| crystal | symmetry | system | theory | remark | result |
|---|---|---|---|---|---|
| cubic diamond (C) | - | nearest-neighbor C_i–C_i pair, charge -1, C1 symmetry, local vibrational mode: the 4th highest of 9 found about its light atoms | r2SCAN | - | ν_harm 1719 cm⁻¹; harmonic wavenumber for ¹²C → ¹³C isotopic substitution at both C sites of the defect 1688 cm⁻¹ |
| the reaction PtCl2(CO)2* → PtCl2(CO)* + CO* on Si-terminated PtSi(011) (axes b < a < c) precovered with 2.5 H per nm² | - | 1.58 nm² cell | harmonic transition-state theory on rev-vdW-DF2 | this method missed its lab check on clean surfaces' barriers; a lower path, on which other bonds change too, may exist; any barrier to entering the layer is left out; may be too fast, as any rise to the separated fragments isn't counted | log10 of the unblocked reaction probability per gas-surface encounter at 300 °C (no blocking by the layer) 0.0 |
| titanium adatom on iron (100) | - | - | transition-state theory on RPBE | the same calculation in r2SCAN+rVV10 missed its lab check on barriers; a lower route may have been missed; functionals disagree on its spin | rate constant k_hop(25 °C) per path, easiest direction 2e+06 s⁻¹; rate constant k_hop(100 °C) per path, easiest direction 3.9e+07 s⁻¹; rate constant k_hop(250 °C) per path, easiest direction 1.2e+09 s⁻¹; rate constant k_hop(400 °C) per path, easiest direction 7.5e+09 s⁻¹ |
| wurtzite AlN | P63mc | Zn on Al's site, charge 0, spin 1/2, about C3v symmetry, nucleus: N with 3 Al at 1.85 to 1.89 Å and 1 Zn at 1.97 Å, 3.3 Å from the atom with the most spin, mean of 3 alike | r2SCAN on HSE06 geometries | in a test radical the isotropic part was over 25% off the all-electron value | ¹⁴N Fermi contact hyperfine constant 3.08 MHz; ¹⁴N anisotropic hyperfine constant b (A∥ = a + 2b) 3.11 MHz |
| the gas-phase protolysis SiH(CH3)3 + PH3 → CH3Si(CH3)2PH2 + H2 | - | - | transition-state theory with Eckart tunneling on PBE0-D3(BJ)//ωB97X-D3(BJ) | the same calculation in ωB97M-V missed its lab check on rates | log10 of the high-pressure-limit rate constant (cm³ molecule⁻¹ s⁻¹) at 100 °C -44.2; log10 of the high-pressure-limit rate constant (cm³ molecule⁻¹ s⁻¹) at 200 °C -37.9; log10 of the high-pressure-limit rate constant (cm³ molecule⁻¹ s⁻¹) at 300 °C -33.6; log10 of the high-pressure-limit rate constant (cm³ molecule⁻¹ s⁻¹) at 400 °C -30.5 |
| alpha-Sb2Te3 | - | Br_Te center, Wyckoff 3a site, 6-fold coordinated by Sb, mean neighbour distance 3.17 Å | r2SCAN+rVV10 | - | Q_Bader(Br), q = +1 -0.58 e |
| bare Cu(111) | - | surface Cu atom (bonded to 9 Cu, and to Ge of the adsorbate; level with the adsorbate-free surface's top heavy atom) beside intact adsorbed Ge(OMe)4, coverage 1.14 per nm² | r2SCAN ΔSCF on r2SCAN+rVV10 geometries | its lab check passed, but had no case like this; at best metastable, as a reacted form is lower | Cu 2p3/2 BE (vs. EF, one-point calibration to experiment) 932.90 eV; Cu 2p3/2 binding energy shift relative to the substrate peak 0.10 eV; ΔBE_initial(Cu 2p3/2) vs. substrate peak 0.18 eV; final-state component of the Cu 2p3/2 CLS (referenced to the substrate line) -0.08 eV |
| CH3CH(CH3)OH(ads) → CH3CH(CH2)OH(ads) + H(ads) on Ru(0001) at a PhEt precoverage of 1.3 nm⁻² | - | 1.59 nm² cell, PhEt: ethylbenzene | harmonic transition-state theory on RPBE//rev-vdW-DF2 | any barrier to entering the layer is left out; may be too fast, as any rise to the separated fragments isn't counted | log10 of the unblocked reaction probability per gas-surface encounter at 300 °C (no blocking by the layer) -13.4 |
| monoclinic ZrO2 | - | Fe_Zr center, charge -2, spin 2, about C1 symmetry, nucleus: Zr with 7 O at 1.96 to 2.34 Å, 3.87 Å from the atom with the most spin | HSE06 | - | integrated spin magnetization in the atom's Voronoi volume 0.005 electrons; local s-channel spin population (PAW-sphere projection) 0.001 electrons; atomic d spin population ρd (PAW sphere) 0.004 electrons |
| dissociation of adsorbed NH3 into adsorbed NH2 and H on AlCl-precovered Al/Co-terminated CoAl(110) (6.6 AlCl/nm²) | - | cell cross-section 0.91 nm^2 | harmonic transition-state theory on RPBE//rev-vdW-DF2 | - | log₁₀ of the forward rate constant kf (s⁻¹) at 200 °C 1.2; log₁₀ of the forward rate constant kf (s⁻¹) at 300 °C 3.1; log₁₀ of the forward rate constant kf (s⁻¹) at 400 °C 4.5; log10 of the backward rate constant in site⁻¹ s⁻¹ at 300 °C and unit coverages 2.0 |
| cubic ZrC | Fm-3m, No. 225 | platinum diffusion by exchange with a vacancy, Zr-site species + V_Zr pair, chemical-potential range cut off by elemental precipitation or spontaneous vacancies, stability against other compounds not imposed | r2SCAN | this method missed its lab check; a lower path may be missing; diffusion in real samples may be far faster | Ea for diffusion, equilibrium cv, Zr-rich 10.41 eV; Ea for diffusion, equilibrium cv, C-rich 9.27 eV |
| wurtzite GaN | P63mc | Si on Ga's site next to Zn on Ga's site, in its lowest form at each charge | HSE06 | not checked against measurements | ΔEf (q = 0) at a hydrostatic volume change ΔV/V0 = -1.5% -74 meV; ΔEf (q = 0) at a hydrostatic volume change ΔV/V0 = +1.5% 70 meV; ΔE_form (-2% biaxial strain, (001) plane, q = 0) -152 meV; ΔE_form (+2% biaxial strain, (001) plane, q = 0) 124 meV; formation enthalpy change of the defect in charge state 0 with uniaxial loading along [100] to -1% strain, preferred orientation -28 meV; formation enthalpy change of the defect in charge state 0 with uniaxial loading along [100] to +1% strain, preferred orientation 15 meV |
| monoclinic ordered Ga0.125Al0.875N | Cm, No. 8 | Pt_Ga center, alloy with an ordered atomic arrangement | r2SCAN with HSE06 band edges | spin-orbit coupling matters here, and is left out; less sure for a partly filled d or f shell; an unsure finite-size correction; the host's gap may be too narrow | charge-state transition level (2−/3−) referenced to the VBM 4.32 eV; charge-state transition level (2−/3−) under the CBM 0.91 eV |
| InAl7N8 | Cm | P on Al's site, an ordered alloy, on the 2a site with 4 N neighbours at a mean 1.91 Å | DD-RSH-CAM | - | charge-state transition level (0/2−) referenced to the VBM 4.81 eV; charge-state transition level (0/2−) under the CBM 0.41 eV |
| the reaction Co(CH2CHCH2)(CO)3* → Co(CH2CHCH2)(CO)2* + CO* on Si-terminated CoSi2(111) precovered with 8.1 H per nm² | - | 1.49 nm² cell | rev-vdW-DF2 | this method missed its lab check on clean surfaces' barriers; the layer has a lower arrangement that the search missed | transition-state energy relative to the adsorbed reactant 0.21 eV |
| antipolar o-Hf0.5Zr0.5O2 (Pbca) with 6.25% Ba cation substitution compensated by 3.12% vacancies on the O sublattice | - | -2% biaxial strain relative to the polar phase's (111) plane, lowest-energy orientation for this phase, one Hf15Zr15Ba2O62 SQS cell | LDA | not checked against measurements | calculated band gap (counting any defect levels) 3.9 eV |
| decomposition of adsorbed MoOBr to adsorbed MoBr and adsorbed O on the silicon-terminated (10-11) face of hexagonal MoSi2 | - | - | harmonic transition-state theory on rev-vdW-DF2 | this method missed its lab check on barriers | log₁₀ of the forward rate constant kf (s⁻¹) at 200 °C 8.7; log₁₀ of the forward rate constant kf (s⁻¹) at 300 °C 9.4; log₁₀ of the forward rate constant kf (s⁻¹) at 400 °C 10.0; log10 of the backward rate constant in site⁻¹ s⁻¹ at 300 °C and unit coverages 9.7 |
| 4H-SiC | P63mc, No. 186 | nearest-neighbor C_Si–Sc_Si pair, 4H polytype, charge 0, spin 1/2, on the hexagonal site of Si and the quasi-cubic site of Si, about Cs symmetry, nucleus: Sc with 4 C at 2.10 to 2.23 Å, part of the defect, 3.0 Å from the atom with the most spin | r2SCAN on HSE06 geometries | not checked against measurements; the sign means little, as η is near 1 | ⁴⁵Sc quadrupolar coupling constant CQ 10.3 MHz |
| ZrSi2 | Cmcm | Ar migration by the interstitial mechanism, at rest Ar takes a site of Si and pushes that atom out, in the fastest direction, along [100], under 1 bar of Ar, as if the solution stayed dilute and no compound formed | PBEsol + harmonic transition-state theory on rescaled r2SCAN geometries and vibrations | not checked against measurements; the small cell strains the saddle, raising its energy; one saddle of the network is mostly a move of host atoms, with an assumed prefactor; reaching this path from the most stable site may cost more | log₁₀[Φ/(atoms m⁻¹ s⁻¹)] at 100 °C -105.5; log₁₀[Φ/(atoms m⁻¹ s⁻¹)] at 400 °C -51.8; log₁₀[Φ/(atoms m⁻¹ s⁻¹)] at 800 °C -26.8 |
| interstitial H in amorphous In-Ga-Mg oxide (In:Ga:Mg = 1:1:1) | - | - | DD-PBE0 | a learned potential made the glass; not checked against measurements | std. dev. over samples of the (+1/-1) CTL (lowest-energy site per charge state, hydride sites only at charge -1) 0.14 eV; standard deviation across samples of the thermodynamic (+1/-1) transition level, each charge state at its most stable site 0.19 eV |
| RhAl | Pm-3m | Fe migration by the vacancy mechanism, on Al's site, paired with a vacancy of Al | PBEsol on r2SCAN geometries | not checked against measurements; activation energies built on it missed their lab check | migration energy for three-dimensional diffusion 2.67 eV; energy of the highest solute–vacancy exchange transition state above the lowest-energy solute–vacancy pair 2.67 eV |
| the gas-phase dissociative electron attachment e⁻ + S(OEt)2 → S(OEt)⁻ + OEt | - | - | ωB97M-V//ωB97X-D3(BJ) | not checked against measurements; a structure keeps a stray imaginary mode | reaction threshold energy from thermochemistry at 0 K 1.02 eV |
| sublimation Os2(C5Me5)2H4(s) → Os2(C5Me5)2H4(g) | - | molecular solid, P2/c, 2 f.u. per primitive cell | rev-vdW-DF2 | this method missed its lab check on differences between like compounds; this functional's sublimation energies depend on the pseudopotentials | ΔE_sub (static, no vibrations) 137.8 kJ/mol; ΔH_sub(298 K) 137.9 kJ/mol; energy required to separate the crystal into isolated molecules frozen at their crystal geometry 145.2 kJ/mol; conformational energy change from the in-crystal to the relaxed gas-phase geometry -7.4 kJ/mol |
| Ir(111) surface with a 1/4 ML (2×2) oxygen overlayer in fcc hollow sites | - | Cl atom (bonded to Si, and to Ir of the surface) of intact adsorbed SiCl2, adsorbed at an areal density of 0.98/nm² | RPBE ΔSCF on r2SCAN+rVV10 geometries | its lab check passed, but had no case like this; a bond of the surface opens | Cl 2p3/2 BE (vs. EF, one-point calibration to experiment) 198.73 eV |